Calculated properties

Compound	Space group	System	Functional	Remark	E_pzc from RPBE [V]	Areal double-layer capacitance Cdl from DFT-RPBE [μF/cm²]
trigonal Y5CdSi6Te18	P321	-	RPBE	on (0001)	0.74	11.5
TiNb2S6	P-3m1	-	RPBE	on (0001)	1.32	11.0
rhombohedral Au4AlO2	R-3m	-	RPBE	on (0001)	0.23	14.6
rhombohedral CuTe	R-3m	face: (0 0 1)	RPBE	on (0001)	0.66	14.0
tetragonal ordered CuSe0.25S0.75	P4mm	-	RPBE	on (101)	0.49	13.8
rhombohedral PtTe	R-3m	-	RPBE	on (0001)	-0.27	13.8
cubic PtSi2	Fm-3m	-	RPBE	on (111)	-0.34	14.9
PdTlSi	P213	-	RPBE	on (110)	-0.97	17.6
trigonal TiNb2Se6	P-3m1	-	RPBE	on (0001)	0.79	11.8
monoclinic Y8Bi5Sn3Te24	Cm	-	RPBE	on (001)	1.12	10.9
tetragonal CsPt3Ga4	P4/mmm	-	RPBE	on (001)	-2.17	12.0
L11 PtCu	-	-	RPBE	on (0001)	0.29	16.0